Simulation summary

Formula, Space group, System, Theory, Remark, Result
Ga2AlN2P, P3m1, -, MS-PBEl, -, density of states within about 0.4 eV of the Fermi energy 0.056 states/eV per atom
BaCaMo₄O₈, Amm2, +2.4% uniaxial strain along [001], r²SCAN+SOC, -, density of states within about 0.4 eV of the Fermi energy 0.303 states/eV per atom; E(ε) − E(0) 5.660 meV atom⁻¹; uniaxial stress (tension positive) 6.317 GPa
Cu4Ni2Sn3Sb3, R32, -, HISS, -, density of states within about 0.4 eV of the Fermi energy 0.307 states/eV per atom
Sc8Zr2ZnHg, I4/mmm, -, HSE06, -, density of states within about 0.4 eV of the Fermi energy 0.961 states/eV per atom; highest Γ-point phonon frequency of the simulation cell 221.9 cm⁻¹
Ca₂Fe₄B₄ON, Cmmm, -, LDA, -, density of states within about 0.4 eV of the Fermi energy 0.442 states/eV per atom; electron spin polarization in an energy window around EF -40.75 %; largest local magnetic moment (spin contribution) 1.498 Bohr magnetons
Ni₂CuAg₅, P2/m, -, GGA-PBEsol, -, density of states within about 0.4 eV of the Fermi energy 0.687 states/eV per atom; shear modulus (VRH average) 47.25 GPa; E_Hill 127.7 GPa; highest Γ-point phonon frequency of the simulation cell 248.8 cm⁻¹; largest local magnetic moment (spin contribution) 0.244 Bohr magnetons; NiCu₃–NiAg₃ mixing energy (R3̄m endmembers as reference) 52.48 meV atom⁻¹
NbW₄Mo, Amm2, -, HSE06, -, density of states within about 0.4 eV of the Fermi energy 0.346 states/eV per atom
alpha-Al, -, -, r²SCAN+rVV10, doubtful, density of states within about 0.4 eV of the Fermi energy 0.349 states/eV per atom
HfZr₂Ti₃N₆, C2/m, -, WC, -, density of states within about 0.4 eV of the Fermi energy 0.395 states/eV per atom
HfTaPt₄, Cmmm, -, r²SCAN, -, density of states within about 0.4 eV of the Fermi energy 0.346 states/eV per atom; highest Γ-point phonon frequency of the simulation cell 175.2 cm⁻¹
Nb2MoIn9, Fmmm, -, GGA-PBEsol, -, density of states within about 0.4 eV of the Fermi energy 0.462 states/eV per atom; electron spin polarization in an energy window around EF 13.91 %; shear modulus (VRH average) 31.25 GPa; E_Hill 85.38 GPa; highest Γ-point phonon frequency of the simulation cell 192.3 cm⁻¹; largest local magnetic moment (spin contribution) 0.470 Bohr magnetons
SrAgAl₂Si, Imm2, -, HSE06, -, density of states within about 0.4 eV of the Fermi energy 0.190 states/eV per atom